Simulation summary

Task: estimate the optB88-vdW//rev-vdW-DF2 result for Ru(CO)3 adsorbed on Ru(10-15) (remark: the same calculation in rev-vdW-DF2 missed its lab check).
Answer: formation energy ΔE_f with respect to solid ruthenium and gaseous CH₄, H₂O and H₂ 2.56 eV

Task: estimate the rev-vdW-DF2 result for SiBrCl₂ adsorbed on the Si-terminated Mo₅Si₃(110) surface (remark: this method missed its lab check).
Answer: formation energy (gas-phase reference states: HCl, SiH₄, HBr, H₂) -3.58 eV

Task: estimate the r2SCAN result for a molecule of N₂ occupying an interstice in an amorphous oxide of In and Ga in the atomic ratio 2:1 (at a void-edge site hosting molecular N₂ at q = 0, one N coordinated to In at 2.58 Å, the other not metal-coordinated, E_F = E_C, N₂ gas reference) (remark: a learned potential made the glass; not checked against measurements; without dispersion; one site in one model; includes a lasting rearrangement of the glass).
Answer: charged-state formation energy (q = 0) 0.83 eV

Q: What does r2SCAN+rVV10//rev-vdW-DF2 give for cyclic C(CHC)CCHCHCH adsorbed on Al-terminated RuAl(100) (remark: the same calculation in rev-vdW-DF2 missed its lab check)?
A: The ΔE_form (ref. CH₄(g) and H₂(g)) is 10.12 eV.

Task: estimate the HSE06 (relaxed in HSE06) result for the +2 charge state of a peroxide created by self-trapping of holes in a-In-Zn-O (In-to-Zn ratio of 1 to 3) (on atoms within a few Å of an O site at the top of the valence band, originally bonded to Zn at 1.93 Å, Zn at 1.96 Å, Zn at 1.97 Å, Zn at 2.01 Å, Fermi level at the conduction band minimum, against the perfect film) (remark: a learned potential made the glass; not checked against measurements, and a related check on crystals missed; one site in one model).
Answer: charged-state formation energy (q = +2) 2.85 eV

Task: estimate the r2SCAN+rVV10//rev-vdW-DF2 result for Ti(CH₃C(CH₃)O) on the Al-terminated Al₃Ti(110) surface (remark: the same calculation in rev-vdW-DF2 missed its lab check; may include the slab's own magnetism).
Answer: formation energy ΔE_f with respect to solid titanium and gaseous CH₄, H₂O and H₂ 1.42 eV

Q: What does r2SCAN give for an O vacancy near the (0001)-oriented 4H-SiC/Al₂O₃ interface (4.8 Å into the amorphous Al2O3 from interface 1, the Si face, (0001), of 4H-SiC against Al2O3, at a site bonded to 4 Al, Fermi level at the VBM of 4H-SiC, against O2 molecules) (remark: one site in one model; not checked against measurements)?
A: The ΔH_f (q = +1) is 5.77 eV and the ΔH_f (q = 0) is 6.89 eV.

Task: estimate the optB88-vdW//rev-vdW-DF2 result for atomic N adsorbed on Si-terminated ZrSi2(021) (axes c < a < b) (remark: the same calculation in rev-vdW-DF2 missed its lab check).
Answer: ΔE_form (ref. NH₃(g) and H₂(g)) -0.49 eV

Q: What does rev-vdW-DF2 give for Al adatom on Co(0001) (remark: this method missed its lab check)?
A: The ΔE_form vs. Al(s) is -0.34 eV.

Task: estimate the HSE06 result for a single F-for-O substitution in a low-density model of amorphous InGaZnO₄ at 5.24 g/cm³ (averaged over 3 sites with the defect anion coordinated by 1 In and 2 Zn, E_F at the CBM, referenced to ½F₂ and ½O₂) (remark: a learned potential made the glass; not checked against measurements; some of its traps are shallow in r2SCAN, and may ionise in a larger cell).
Answer: charged-state formation energy (q = -1) 0.11 eV

Task: estimate the HSE06 (relaxed in HSE06) result for amorphous Ga₂O₃ containing an F_i defect (fluoride site at q = -1, F–Ga bond lengths 2.01 and 2.02 Å, Fermi level at the CBM, referenced to ½F₂) (remark: a learned potential made the glass; not checked against measurements; one site in one model).
Answer: charged-state formation energy (q = -1) -3.93 eV

Q: What does r2SCAN+rVV10//rev-vdW-DF2 give for SiH₃SiH adsorbed on the Si-terminated TaSi₂(10-12) surface (remark: the same calculation in rev-vdW-DF2 missed its lab check)?
A: The ΔE_form (ref. SiH₄(g) and H₂(g)) is -1.47 eV.

Task: estimate the r2SCAN+rVV10//rev-vdW-DF2 result for the adsorbed acetylacetonato complex AlH(acac) on Mo(110) (acac: acetylacetonate) (remark: the same calculation in rev-vdW-DF2 missed its lab check; some starts fell apart, so it may be short-lived).
Answer: formation energy ΔE_f with respect to solid aluminum and gaseous CH₄, H₂O and H₂ 1.37 eV

Q: What does HISS give for hydrogen interstitial close to the amorphous HfO₂/amorphous InGaZnO₄ interface (in a-HfO₂ 3.3 Å from interface 2, bound to 1 O at charge +1, to 1 Hf + 1 In at charge -1, Fermi energy at the a-InGaZnO₄ valence-band edge, against the isolated H₂ molecule) (remark: one site in one model; its depth differs with its charge; not checked against measurements)?
A: The ΔH_f (q = -1) is 4.77 eV.

Task: estimate the r2SCAN result for an O vacancy near the interface of Hf₀.₅Zr₀.₅O₂/SiO₂ on the (001) surface of Si (0.8 Å into the amorphous SiO2 from interface 3, the second interface of SiO2 with Hf0.5Zr0.5O2, at a site bonded to 1 Hf + 1 Si + 1 Zr, Fermi level at the VBM of Si, against O2 molecules) (remark: one site in one model; the defect moves or rebonds away from this site; not converged with the cell's size; not checked against measurements).
Answer: ΔH_f (q = 0) 5.43 eV

Task: estimate the HSE06 result for an O vacancy in the near-interface region of SiO₂ on strained Si₀.₇₅Ge₀.₂₅(110) (matched to Si) (4.7 Å inside amorphous SiO₂ from interface 2, site coordinated by 2 Si, Fermi level at the valence band maximum of Si₀.₇₅Ge₀.₂₅, relative to O₂ molecules) (remark: one site in one model; not checked against measurements).
Answer: ΔH_f (q = +2) 7.56 eV, ΔH_f (q = +1) 7.90 eV and ΔH_f (q = 0) 5.07 eV

Task: estimate the optB88-vdW//rev-vdW-DF2 result for Si₂ on the Al/Ni-terminated (110) surface of NiAl (remark: the same calculation in rev-vdW-DF2 missed its lab check).
Answer: ΔE_form (ref. SiH₄(g) and H₂(g)) 0.05 eV

Task: estimate the HISS result for an interstitial O₂ molecule in 1:2:1 amorphous In-Ga-Zn oxide (ratio In:Ga:Zn) (at the edge of a void, where it stays an S = 1 O₂ molecule at net charge 0, neither O attached to a metal, electron chemical potential at the CBM, O₂ gas reservoir) (remark: a learned potential made the glass; not checked against measurements, and a related check on crystals missed; without dispersion; one site in one model).
Answer: charged-state formation energy (q = 0) 0.57 eV, charged-state formation energy (q = -1) -0.59 eV and charged-state formation energy (q = -2) -1.27 eV

Task: estimate the r2SCAN+rVV10//rev-vdW-DF2 result for IrF₂ on N-precovered Ir(211) (3.7 N/nm²) (supercell area of 1.09 nm²) (remark: the same calculation in rev-vdW-DF2 missed its lab check on clean surfaces; an adsorbed state may be short-lived).
Answer: energy of formation from Ir(s), HF(g) and H₂(g) 0.20 eV and change in adsorption energy relative to the clean surface (positive = weaker binding) 0.29 eV

Task: estimate the optB88-vdW//rev-vdW-DF2 result for cyclo-CH₂CH₂CHCHCH adsorbed on Rh(211) (remark: the same calculation in rev-vdW-DF2 missed its lab check).
Answer: ΔE_form (ref. CH₄(g) and H₂(g)) 3.12 eV

Task: estimate the RPBE//rev-vdW-DF2 result for SiHCl₂ on the Ni/Si-terminated (111) surface of NiSi (remark: the same calculation in rev-vdW-DF2 missed its lab check).
Answer: formation energy relative to HCl(g), SiH₄(g) and H₂(g) -1.89 eV

Q: What does r2SCAN+rVV10//rev-vdW-DF2 give for PH₂ on Si-terminated tetragonal MoSi₂(112) (remark: the same calculation in rev-vdW-DF2 missed its lab check)?
A: The ΔE_form (ref. PH₃(g) and H₂(g)) is -0.99 eV.

Q: What does r2SCAN+rVV10//rev-vdW-DF2 give for Mo/N-terminated β-Mo₂N(001) with adsorbed MoO(NH)Cl₃ (remark: the same calculation in rev-vdW-DF2 missed its lab check)?
A: The formation energy with Mo(s), HCl(g), NH₃(g), H₂O(g) and H₂(g) as reference species is -6.72 eV.

Q: What does r2SCAN+rVV10//rev-vdW-DF2 give for Al(N(CH3)2)(acac) adsorbed on Al/Co-terminated CoAl(110) (acac: acetylacetonate) (remark: the same calculation in rev-vdW-DF2 missed its lab check; the slab's lower magnetic state isn't used)?
A: The formation energy with Al(s), CH₄(g), H₂O(g), NH₃(g) and H₂(g) as reference species is 3.53 eV.

Task: estimate the r2SCAN result for the O-site Cl dopant in amorphous InGaZnO (In/Ga/Zn = 1/3/6) (oxygen position formerly bound to four zinc atoms at 1.93, 1.98, 2.00 and 2.11 Å, Fermi level at the bottom of the conduction band, relative to half a molecule each of Cl₂ and O₂) (remark: a learned potential made the glass; not checked against measurements; one site in one model).
Answer: charged-state formation energy (q = +1) 0.90 eV

Q: What does optB88-vdW//rev-vdW-DF2 give for SiH₂SiH₂ adsorbed on the Si-terminated Mo₃Si(110) surface (remark: the same calculation in rev-vdW-DF2 missed its lab check)?
A: The ΔE_form (ref. SiH₄(g) and H₂(g)) is -1.50 eV.

Q: What does r2SCAN give for interstitial H near the interface of Si3N4 on the polar faces of GaN (5.4 Å into the GaN from interface 2, the N face, (000-1), of GaN against Si3N4, bonded to 1 Ga + 1 N at charge +1, bonded to 3 Ga at charge -1, Fermi level at the VBM of GaN, against H2 molecules) (remark: one site in one model; the H stays a proton, with its electrons on the stack's own atoms; not checked against measurements)?
A: The ΔH_f (q = 0) is 2.72 eV.

Task: estimate the r2SCAN+rVV10//rev-vdW-DF2 result for CHOH on the Al/Ir-terminated (110) surface of IrAl (remark: the same calculation in rev-vdW-DF2 missed its lab check).
Answer: formation energy relative to CH₄(g), H₂O(g) and H₂(g) 1.11 eV

Task: estimate the RPBE//rev-vdW-DF2 result for Al(CH3)Cp adsorbed on Al/Rh-terminated RhAl(110) (remark: the same calculation in rev-vdW-DF2 missed its lab check).
Answer: energy of formation from Al(s), CH₄(g) and H₂(g) 6.05 eV

Task: estimate the r2SCAN+rVV10//rev-vdW-DF2 result for CH₂C(C)NCHC(ads) on Ni(111) (remark: the same calculation in rev-vdW-DF2 missed its lab check).
Answer: formation energy relative to CH₄(g), NH₃(g) and H₂(g) 7.88 eV

Task: estimate the r2SCAN+rVV10//rev-vdW-DF2 result for CH₃C(CH₂)C(CH₂)CH₂ on the Ru/Si-terminated CsCl-type RuSi(110) surface (remark: the same calculation in rev-vdW-DF2 missed its lab check).
Answer: ΔE_form (ref. CH₄(g) and H₂(g)) 5.79 eV

Task: estimate the r2SCAN result for interstitial F in a non-crystalline In-Ga-Zn mixed oxide (In:Ga:Zn = 1:3:2 by moles of metal) (fluoride site at q = -1, bond lengths F–In 2.24 Å and F–Ga 2.26 Å, E_F at the CBM, referenced to ½F₂) (remark: a learned potential made the glass; not checked against measurements; one site in one model).
Answer: charged-state formation energy (q = -1) -3.49 eV